DFT results

formula & symmetry & method & remark & bulk modulus K [GPa] \\
\hline
BaAu2SnTe2Se2 & C2 & DFT-PBEsol & doubtful: it relaxed to a cell whose proportions differ from the given one's by over 8% & 27 \\
NbV2Mn3Al6 & Imm2 & MACE-MPA-0 (machine-learned potential) & - & 144 \\
CaMoN2 & P63/mmc & PET-MAD-S 1.6+D3(BJ) (machine-learned potential) & - & 223 \\
Sc3HfZr2P6 & C2/m & MACE-MPA-0 (machine-learned potential) & - & 110 \\
AgIrCu & P4/nmm & PET-OMat-S (machine-learned potential) & - & 163 \\
Ni2AuGa & Fm-3m & GAM & doubtful: the cell is unstable against strain in DFT & 138 \\
CdZn4Se2Te3 & R3m & SevenNet-l3i5 (machine-learned potential) & - & 46 \\
TaNb2Mo5 & I4/mmm & PET-OMat-S (machine-learned potential) & - & 224 \\
TiAuAl & Immm & MACE-MPA-0 (machine-learned potential) & - & 114 \\
Ni2SnO4 & Fd-3m & rigid-ion Morse (force field) & not the ground state & 162 \\
ScPt2Si2 & C2/m & hybrid DFT (HSE06) & - & 173 \\
Ta5Mo & P-3m1 & hybrid DFT (HSE06) & - & 213 \\
BaSrAuO2I & C2/m & MACE-MPA-0 (machine-learned potential) & - & 41 \\
Pb2Ge3C & Cm & PET-OMAD-S (machine-learned potential) & - & 57 \\
Pb2Cd2SeTe3 & Pm & DFT-PBEsol & - & 35 \\
Ta3MoO6 & R3 & PET-OMat-S (machine-learned potential) & doubtful: the cell is unstable against strain in DFT & 220 \\
Zn2SnTe4 & I-4 & SevenNet-l3i5+D3(BJ) (machine-learned potential) & - & 38 \\
BaAuPb3 & I4mm & AM05 & - & 45 \\
RbNa2AgSO & Pmn21 & DFT-PBEsol & - & 25 \\
YScSe2 & P4/mmm & hybrid DFT (HSE06) & - & 86 \\
Ba2CdSeO6 & Fm-3m & DFT-PBEsol & - & 128 \\
FeGeF6 & R-3 & DFT-PBEsol & - & 29 \\
HfNbCSn & P-6m2 & PET-MAD-S 1.6 (machine-learned potential) & - & 131 \\
SrCu2P4 & I4/mmm & PET-MAD-S 1.6 (machine-learned potential) & - & 82 \\